DFT results

| Formula | Symmetry | System | Method | E_vac − E_F [eV] |
|---|---|---|---|---|
| Nb3 Sn1(1 1 1) | Pm-3m | 9.6-Å-thick slab | GGA-PBE | 4.2 |
| Co1 Fe2 Ni3(1 0 0) | C2 | 4.1-Å-thick slab | GGA-PBE | 4.9 |